an isolated pair of neutral O and Hg atoms, lowest electronic state found, relative to the separate atoms by scalar-relativistic ωB97M-V (remark: not checked against measurements) -> interaction energy at a separation of 1.1 Å 40.99 eV, interaction energy at a separation of 1.2 Å 24.13 eV, interaction energy at a separation of 1.3 Å 13.73 eV, interaction energy at a separation of 1.4 Å 7.430 eV, interaction energy at a separation of 1.5 Å 3.723 eV, interaction energy at a separation of 1.6 Å 1.635 eV
free pair of neutral yttrium and rhodium atoms, state: lowest found, energy reference: free atoms by scalar-relativistic MP2 (remark: not checked against measurements) -> interaction energy at a separation of 1 Å 182.0 eV, interaction energy at a separation of 1.1 Å 108.2 eV, interaction energy at a separation of 1.2 Å 63.63 eV, interaction energy at a separation of 1.3 Å 36.03 eV
an isolated pair of neutral P and Nb atoms, lowest electronic state found, relative to the separate atoms by scalar-relativistic PBE0 (remark: not checked against measurements) -> interaction energy at a separation of 0.5 Å 1172.1 eV, interaction energy at a separation of 0.6 Å 665.1 eV, interaction energy at a separation of 0.7 Å 410.4 eV, interaction energy at a separation of 0.8 Å 264.7 eV, interaction energy at a separation of 0.9 Å 171.5 eV, interaction energy at a separation of 1 Å 110.1 eV
free pair of neutral lithium and tantalum atoms, state: lowest found, energy reference: free atoms by scalar-relativistic CCSD(T) (remark: not checked against measurements; lacks spin-orbit coupling, which matters here) -> interaction energy at a separation of 1.3 Å 7.995 eV, interaction energy at a separation of 1.4 Å 5.415 eV, interaction energy at a separation of 1.5 Å 3.788 eV, interaction energy at a separation of 1.6 Å 2.729 eV, interaction energy at a separation of 1.8 Å 1.167 eV, interaction energy at a separation of 2 Å 0.004 eV
free pair of neutral magnesium and technetium atoms, state: lowest found, energy reference: free atoms by scalar-relativistic PBE0 (remark: not checked against measurements) -> interaction energy at a separation of 1.1 Å 61.66 eV, interaction energy at a separation of 1.2 Å 40.05 eV, interaction energy at a separation of 1.3 Å 26.39 eV, interaction energy at a separation of 1.4 Å 17.72 eV, interaction energy at a separation of 1.5 Å 11.63 eV, interaction energy at a separation of 1.6 Å 7.613 eV
an isolated pair of neutral Hf and Au atoms, lowest electronic state found, relative to the separate atoms by scalar-relativistic MP2 (remark: not checked against measurements; lacks spin-orbit coupling, which matters here) -> interaction energy at a separation of 2 Å -0.503 eV, interaction energy at a separation of 2.2 Å -2.432 eV
free pair of neutral magnesium and tantalum atoms, state: lowest found, energy reference: free atoms by scalar-relativistic PBE0 (remark: not checked against measurements) -> interaction energy at a separation of 0.6 Å 690.6 eV, interaction energy at a separation of 0.7 Å 399.8 eV, interaction energy at a separation of 0.8 Å 247.7 eV
an isolated pair of neutral Kr and Mo atoms, lowest electronic state found, relative to the separate atoms by scalar-relativistic CCSD(T) (remark: not checked against measurements) -> interaction energy at a separation of 0.45 Å 3217.8 eV, interaction energy at a separation of 0.5 Å 2299.5 eV, interaction energy at a separation of 0.6 Å 1244.1 eV, interaction energy at a separation of 0.7 Å 738.3 eV, interaction energy at a separation of 0.8 Å 465.6 eV, interaction energy at a separation of 0.9 Å 301.2 eV
an isolated pair of neutral Na and Mg atoms, lowest electronic state found, relative to the separate atoms by scalar-relativistic CCSD(T) (remark: not checked against measurements) -> interaction energy at a separation of 0.8 Å 94.50 eV, interaction energy at a separation of 0.9 Å 57.62 eV, interaction energy at a separation of 1 Å 36.24 eV, interaction energy at a separation of 1.1 Å 23.73 eV, interaction energy at a separation of 1.2 Å 16.27 eV, interaction energy at a separation of 1.3 Å 11.69 eV
free pair of neutral oxygen and lanthanum atoms, state: lowest found, energy reference: free atoms by scalar-relativistic MP2 (remark: not checked against measurements) -> interaction energy at a separation of 0.7 Å 300.8 eV, interaction energy at a separation of 0.8 Å 183.4 eV, interaction energy at a separation of 0.9 Å 106.5 eV, interaction energy at a separation of 1 Å 58.87 eV, interaction energy at a separation of 1.1 Å 30.47 eV, interaction energy at a separation of 1.2 Å 13.73 eV
free pair of neutral helium and niobium atoms, state: lowest found, energy reference: free atoms by scalar-relativistic Hartree-Fock (remark: not checked against measurements) -> interaction energy at a separation of 0.7 Å 76.07 eV, interaction energy at a separation of 0.8 Å 48.77 eV, interaction energy at a separation of 0.9 Å 32.07 eV, interaction energy at a separation of 1 Å 21.20 eV, interaction energy at a separation of 1.1 Å 13.91 eV, interaction energy at a separation of 1.2 Å 9.010 eV
an isolated pair of neutral Mg and Ca atoms, lowest electronic state found, relative to the separate atoms by scalar-relativistic PBE0 (remark: not checked against measurements) -> interaction energy at a separation of 0.9 Å 103.7 eV, interaction energy at a separation of 1 Å 73.95 eV, interaction energy at a separation of 1.1 Å 51.99 eV, interaction energy at a separation of 1.2 Å 36.09 eV, interaction energy at a separation of 1.3 Å 25.20 eV, interaction energy at a separation of 1.4 Å 17.99 eV
free pair of neutral copper and bismuth atoms, state: lowest found, energy reference: free atoms by scalar-relativistic CCSD(T) (remark: not checked against measurements) -> interaction energy at a separation of 0.8 Å 520.6 eV, interaction energy at a separation of 0.9 Å 323.0 eV, interaction energy at a separation of 1 Å 202.5 eV
an isolated pair of neutral Al and Pd atoms, lowest electronic state found, relative to the separate atoms by scalar-relativistic ωB97M-V (remark: not checked against measurements) -> interaction energy at a separation of 1.1 Å 59.89 eV, interaction energy at a separation of 1.2 Å 36.47 eV, interaction energy at a separation of 1.3 Å 21.94 eV, interaction energy at a separation of 1.4 Å 12.82 eV, interaction energy at a separation of 1.5 Å 7.020 eV, interaction energy at a separation of 1.6 Å 3.295 eV
free pair of neutral calcium and tellurium atoms, state: lowest found, energy reference: free atoms by scalar-relativistic LDA (remark: not checked against measurements) -> interaction energy at a separation of 2 Å 0.625 eV, interaction energy at a separation of 2.2 Å -2.176 eV, interaction energy at a separation of 2.4 Å -3.376 eV
free pair of neutral calcium and iodine atoms, state: lowest found, energy reference: free atoms by scalar-relativistic Hartree-Fock (remark: not checked against measurements) -> interaction energy at a separation of 2 Å 4.790 eV, interaction energy at a separation of 2.2 Å 0.721 eV, interaction energy at a separation of 2.4 Å -1.386 eV
free pair of neutral fluorine and yttrium atoms, state: lowest found, energy reference: free atoms by scalar-relativistic PBE0 (remark: not checked against measurements) -> interaction energy at a separation of 0.45 Å 979.4 eV, interaction energy at a separation of 0.5 Å 731.8 eV, interaction energy at a separation of 0.6 Å 421.7 eV, interaction energy at a separation of 0.7 Å 241.5 eV, interaction energy at a separation of 0.8 Å 138.5 eV, interaction energy at a separation of 0.9 Å 80.41 eV
free pair of neutral silicon and technetium atoms, state: lowest found, energy reference: free atoms by scalar-relativistic ωB97M-V (remark: not checked against measurements) -> interaction energy at a separation of 1.8 Å -1.579 eV, interaction energy at a separation of 2 Å -2.959 eV
free pair of neutral strontium and molybdenum atoms, state: lowest found, energy reference: free atoms by scalar-relativistic MP2 (remark: not checked against measurements) -> interaction energy at a separation of 1.5 Å 21.97 eV, interaction energy at a separation of 1.6 Å 13.81 eV, interaction energy at a separation of 1.8 Å 5.645 eV, interaction energy at a separation of 2.6 Å 0.522 eV, interaction energy at a separation of 2.8 Å 0.016 eV, interaction energy at a separation of 3 Å -0.258 eV
free pair of neutral selenium and xenon atoms, state: lowest found, energy reference: free atoms by scalar-relativistic MP2 (remark: not checked against measurements) -> interaction energy at a separation of 0.8 Å 555.0 eV, interaction energy at a separation of 0.9 Å 346.7 eV, interaction energy at a separation of 1 Å 225.4 eV, interaction energy at a separation of 1.1 Å 151.4 eV, interaction energy at a separation of 1.2 Å 103.4 eV, interaction energy at a separation of 1.3 Å 70.87 eV
free pair of neutral carbon and yttrium atoms, state: lowest found, energy reference: free atoms by scalar-relativistic CCSD(T) (remark: not checked against measurements) -> interaction energy at a separation of 0.125 Å 10893.1 eV, interaction energy at a separation of 0.15 Å 7856.8 eV, interaction energy at a separation of 0.2 Å 4571.1 eV, interaction energy at a separation of 0.25 Å 2967.3 eV, interaction energy at a separation of 0.3 Å 2001.6 eV, interaction energy at a separation of 0.35 Å 1374.8 eV
an isolated pair of neutral Mg and P atoms, lowest electronic state found, relative to the separate atoms by scalar-relativistic MP2 (remark: not checked against measurements) -> interaction energy at a separation of 0.9 Å 70.32 eV, interaction energy at a separation of 1 Å 47.99 eV, interaction energy at a separation of 1.1 Å 33.86 eV, interaction energy at a separation of 1.2 Å 24.38 eV, interaction energy at a separation of 1.3 Å 17.66 eV, interaction energy at a separation of 1.4 Å 12.72 eV
free pair of neutral hydrogen and germanium atoms, state: lowest found, energy reference: free atoms by scalar-relativistic CCSD(T) (remark: not checked against measurements) -> interaction energy at a separation of 0.25 Å 421.0 eV, interaction energy at a separation of 0.3 Å 272.5 eV, interaction energy at a separation of 0.35 Å 185.1 eV, interaction energy at a separation of 0.4 Å 131.1 eV, interaction energy at a separation of 0.45 Å 96.19 eV, interaction energy at a separation of 0.5 Å 72.49 eV
free pair of neutral cobalt and krypton atoms, state: lowest found, energy reference: free atoms by scalar-relativistic PBE0 (remark: not checked against measurements) -> interaction energy at a separation of 2 Å 1.754 eV, interaction energy at a separation of 2.2 Å 0.876 eV, interaction energy at a separation of 2.4 Å 0.516 eV, interaction energy at a separation of 2.6 Å 0.358 eV, interaction energy at a separation of 2.8 Å 0.287 eV
an isolated pair of neutral Cu and Se atoms, lowest electronic state found, relative to the separate atoms by scalar-relativistic ωB97M-V (remark: not checked against measurements) -> interaction energy at a separation of 0.6 Å 865.2 eV, interaction energy at a separation of 0.7 Å 503.6 eV, interaction energy at a separation of 0.8 Å 291.6 eV, interaction energy at a separation of 0.9 Å 167.1 eV, interaction energy at a separation of 1 Å 98.64 eV, interaction energy at a separation of 1.1 Å 59.83 eV
free pair of neutral vanadium and lead atoms, state: lowest found, energy reference: free atoms by scalar-relativistic CCSD(T) (remark: not checked against measurements; lacks spin-orbit coupling, which matters here) -> interaction energy at a separation of 1.8 Å 6.613 eV, interaction energy at a separation of 2 Å 1.986 eV, interaction energy at a separation of 2.2 Å 0.082 eV, interaction energy at a separation of 2.4 Å -1.116 eV
free pair of neutral argon and lutetium atoms, state: lowest found, energy reference: free atoms by scalar-relativistic r2SCAN (remark: not checked against measurements) -> interaction energy at a separation of 2.2 Å 1.717 eV, interaction energy at a separation of 2.4 Å 0.939 eV, interaction energy at a separation of 2.6 Å 0.522 eV, interaction energy at a separation of 2.8 Å 0.303 eV, interaction energy at a separation of 3 Å 0.180 eV, interaction energy at a separation of 3.25 Å 0.092 eV
free pair of neutral beryllium and nitrogen atoms, state: lowest found, energy reference: free atoms by scalar-relativistic PBE0 (remark: not checked against measurements) -> interaction energy at a separation of 0.6 Å 54.17 eV, interaction energy at a separation of 0.7 Å 35.01 eV, interaction energy at a separation of 0.8 Å 20.79 eV, interaction energy at a separation of 0.9 Å 10.91 eV, interaction energy at a separation of 1 Å 4.942 eV, interaction energy at a separation of 1.1 Å 1.581 eV
free pair of neutral barium and mercury atoms, state: lowest found, energy reference: free atoms by scalar-relativistic Hartree-Fock (remark: not checked against measurements) -> interaction energy at a separation of 1.5 Å 50.11 eV, interaction energy at a separation of 1.6 Å 35.34 eV, interaction energy at a separation of 1.8 Å 18.49 eV, interaction energy at a separation of 2 Å 10.33 eV, interaction energy at a separation of 2.2 Å 5.964 eV, interaction energy at a separation of 2.4 Å 3.462 eV
free pair of neutral oxygen and iodine atoms, state: lowest found, energy reference: free atoms by scalar-relativistic ωB97M-V (remark: not checked against measurements) -> interaction energy at a separation of 0.2 Å 7804.6 eV, interaction energy at a separation of 0.25 Å 4811.2 eV, interaction energy at a separation of 0.3 Å 3170.7 eV, interaction energy at a separation of 0.35 Å 2210.2 eV, interaction energy at a separation of 0.4 Å 1593.1 eV, interaction energy at a separation of 0.45 Å 1162.3 eV
single gas-phase pair of neutral W atoms, state: lowest found, energy reference: free atoms by scalar-relativistic PBE0 (remark: not checked against measurements; lacks spin-orbit coupling, which matters here) -> interaction energy at a separation of 1.8 Å -1.327 eV, interaction energy at a separation of 2 Å -3.214 eV
free pair of neutral xenon and cesium atoms, state: lowest found, energy reference: free atoms by scalar-relativistic MP2 (remark: not checked against measurements) -> interaction energy at a separation of 0.9 Å 549.9 eV, interaction energy at a separation of 1 Å 367.8 eV, interaction energy at a separation of 1.1 Å 255.3 eV, interaction energy at a separation of 1.2 Å 182.4 eV, interaction energy at a separation of 1.3 Å 132.8 eV, interaction energy at a separation of 1.4 Å 97.81 eV